First-principles data

[hybrid DFT (HSE06)] orthorhombic BiMg2InN4 (bismuth magnesium indium nitride) [No. 31]: lattice thermal conductivity along a at 300 K by the Boltzmann equation in HSE06 = 58.72 W/(m K), lattice thermal conductivity along b at 300 K by the Boltzmann equation in HSE06 = 34.75 W/(m K), lattice thermal conductivity along c at 300 K by the Boltzmann equation in HSE06 = 41.36 W/(m K), free path beyond which half of the heat is carried at 300 K by the Boltzmann equation in HSE06 = 305.1 nm, mean lattice thermal conductivity with one isotope of each element at 300 K by the Boltzmann equation in HSE06 = 45.86 W/(m K), share of the heat-carrying phonons' scattering that is by four-phonon collisions at 300 K by the Boltzmann equation in HSE06 = 3.9 %
[hybrid DFT (HSE06)] monoclinic CaWN3 (calcium tungsten nitride) [No. 12]: lattice thermal conductivity along a at 300 K by the Boltzmann equation in HSE06 = 3.58 W/(m K), lattice thermal conductivity along b at 300 K by the Boltzmann equation in HSE06 = 7.04 W/(m K), lattice thermal conductivity along c at 300 K by the Boltzmann equation in HSE06 = 4.13 W/(m K), free path beyond which half of the heat is carried at 300 K by the Boltzmann equation in HSE06 = 16.8 nm, mean lattice thermal conductivity with one isotope of each element at 300 K by the Boltzmann equation in HSE06 = 4.98 W/(m K), share of the heat-carrying phonons' scattering that is by four-phonon collisions at 300 K by the Boltzmann equation in HSE06 = 5.0 %
[hybrid DFT (HSE06)] trigonal Y2ScN3 (yttrium scandium nitride) [No. 164]: lattice thermal conductivity along a at 300 K by the Boltzmann equation in HSE06 = 12.73 W/(m K), lattice thermal conductivity along b at 300 K by the Boltzmann equation in HSE06 = 12.73 W/(m K), lattice thermal conductivity along c at 300 K by the Boltzmann equation in HSE06 = 11.95 W/(m K), free path beyond which half of the heat is carried at 300 K by the Boltzmann equation in HSE06 = 22.2 nm, mean lattice thermal conductivity with one isotope of each element at 300 K by the Boltzmann equation in HSE06 = 12.47 W/(m K), share of the heat-carrying phonons' scattering that is by four-phonon collisions at 300 K by the Boltzmann equation in HSE06 = 8.7 %
[hybrid DFT (HSE06)] monoclinic GdCu2O4 (gadolinium copper oxide) [No. 15] (remark: without scattering by spins): lattice thermal conductivity along a at 300 K by the Boltzmann equation in HSE06 = 14.25 W/(m K), lattice thermal conductivity along b at 300 K by the Boltzmann equation in HSE06 = 14.79 W/(m K), lattice thermal conductivity along c at 300 K by the Boltzmann equation in HSE06 = 14.62 W/(m K), mean lattice thermal conductivity with one isotope of each element at 300 K by the Boltzmann equation in HSE06 = 14.02 W/(m K), lattice thermal conductivity in its best direction at 300 K by the Boltzmann equation in HSE06 = 14.94 W/(m K)
[hybrid DFT (HSE06)] rhombohedral Mg2MnWO6 (magnesium manganese tungsten oxide) [No. 146] (remark: without scattering by spins): lattice thermal conductivity along a at 300 K by the Boltzmann equation in HSE06 = 5.12 W/(m K), lattice thermal conductivity along b at 300 K by the Boltzmann equation in HSE06 = 5.12 W/(m K), lattice thermal conductivity along c at 300 K by the Boltzmann equation in HSE06 = 5.08 W/(m K), mean lattice thermal conductivity with one isotope of each element at 300 K by the Boltzmann equation in HSE06 = 5.12 W/(m K), lattice thermal conductivity in its best direction at 300 K by the Boltzmann equation in HSE06 = 5.12 W/(m K)
[hybrid DFT (HSE06)] monoclinic zirconium nitride fluoride [No. 14]: lattice thermal conductivity along a at 300 K by the Boltzmann equation in HSE06 = 3.64 W/(m K), lattice thermal conductivity along b at 300 K by the Boltzmann equation in HSE06 = 6.55 W/(m K), lattice thermal conductivity along c at 300 K by the Boltzmann equation in HSE06 = 7.96 W/(m K), free path beyond which half of the heat is carried at 300 K by the Boltzmann equation in HSE06 = 5.3 nm, mean lattice thermal conductivity with one isotope of each element at 300 K by the Boltzmann equation in HSE06 = 6.10 W/(m K), share of the heat-carrying phonons' scattering that is by four-phonon collisions at 300 K by the Boltzmann equation in HSE06 = 8.3 %
[hybrid DFT (HSE06)] SiO2 [I-42d]: lattice thermal conductivity along a at 300 K by the Boltzmann equation in HSE06 = 8.70 W/(m K), lattice thermal conductivity along b at 300 K by the Boltzmann equation in HSE06 = 8.70 W/(m K), lattice thermal conductivity along c at 300 K by the Boltzmann equation in HSE06 = 8.26 W/(m K), free path beyond which half of the heat is carried at 300 K by the Boltzmann equation in HSE06 = 6.7 nm, mean lattice thermal conductivity with one isotope of each element at 300 K by the Boltzmann equation in HSE06 = 8.57 W/(m K), share of the heat-carrying phonons' scattering that is by four-phonon collisions at 300 K by the Boltzmann equation in HSE06 = 33.0 % [experimental value: SiO2 (phase not stated): thermal conductivity = 6.21 W/(m K) (single crystal, in the basal plane, 300 K); SiO2 (quartz, P3121): thermal conductivity = 10 W/(m K) (single crystal, along c, 300 K)]
[hybrid DFT (HSE06)] monoclinic KPt4O8 (potassium platinum oxide) [No. 12] (remark: without scattering by spins): lattice thermal conductivity along a at 300 K by the Boltzmann equation in HSE06 = 31.56 W/(m K), lattice thermal conductivity along b at 300 K by the Boltzmann equation in HSE06 = 26.46 W/(m K), lattice thermal conductivity along c at 300 K by the Boltzmann equation in HSE06 = 5.83 W/(m K), mean lattice thermal conductivity with one isotope of each element at 300 K by the Boltzmann equation in HSE06 = 19.16 W/(m K), lattice thermal conductivity in its best direction at 300 K by the Boltzmann equation in HSE06 = 31.58 W/(m K)
[hybrid DFT (HSE06)] calcium metagermanate wollastonite [No. 2]: lattice thermal conductivity along a at 300 K by the Boltzmann equation in HSE06 = 2.92 W/(m K), lattice thermal conductivity along b at 300 K by the Boltzmann equation in HSE06 = 2.99 W/(m K), lattice thermal conductivity along c at 300 K by the Boltzmann equation in HSE06 = 2.48 W/(m K), free path beyond which half of the heat is carried at 300 K by the Boltzmann equation in HSE06 = 38.7 nm, mean lattice thermal conductivity with one isotope of each element at 300 K by the Boltzmann equation in HSE06 = 2.81 W/(m K), share of the heat-carrying phonons' scattering that is by four-phonon collisions at 300 K by the Boltzmann equation in HSE06 = 13.7 %
[hybrid DFT (HSE06)] 1:2 ordered perovskite barium cobalt tantalate (remark: without scattering by spins): lattice thermal conductivity along a at 300 K by the Boltzmann equation in HSE06 = 5.37 W/(m K), lattice thermal conductivity along b at 300 K by the Boltzmann equation in HSE06 = 5.37 W/(m K), lattice thermal conductivity along c at 300 K by the Boltzmann equation in HSE06 = 4.35 W/(m K), mean lattice thermal conductivity with one isotope of each element at 300 K by the Boltzmann equation in HSE06 = 5.05 W/(m K), lattice thermal conductivity in its best direction at 300 K by the Boltzmann equation in HSE06 = 5.37 W/(m K)
[hybrid DFT (HSE06)] Ca3(BO3)P [P63/mmc]: lattice thermal conductivity along a at 300 K by the Boltzmann equation in HSE06 = 2.89 W/(m K), lattice thermal conductivity along b at 300 K by the Boltzmann equation in HSE06 = 2.89 W/(m K), lattice thermal conductivity along c at 300 K by the Boltzmann equation in HSE06 = 3.37 W/(m K), free path beyond which half of the heat is carried at 300 K by the Boltzmann equation in HSE06 = 14.1 nm, mean lattice thermal conductivity with one isotope of each element at 300 K by the Boltzmann equation in HSE06 = 3.10 W/(m K), share of the heat-carrying phonons' scattering that is by four-phonon collisions at 300 K by the Boltzmann equation in HSE06 = 11.5 %
[hybrid DFT (HSE06)] tetragonal SrThV2O8 (strontium thorium vanadium oxide) [No. 119]: lattice thermal conductivity along a at 300 K by the Boltzmann equation in HSE06 = 5.58 W/(m K), lattice thermal conductivity along b at 300 K by the Boltzmann equation in HSE06 = 5.58 W/(m K), lattice thermal conductivity along c at 300 K by the Boltzmann equation in HSE06 = 7.31 W/(m K), free path beyond which half of the heat is carried at 300 K by the Boltzmann equation in HSE06 = 36.0 nm, mean lattice thermal conductivity with one isotope of each element at 300 K by the Boltzmann equation in HSE06 = 6.16 W/(m K), share of the heat-carrying phonons' scattering that is by four-phonon collisions at 300 K by the Boltzmann equation in HSE06 = 6.3 %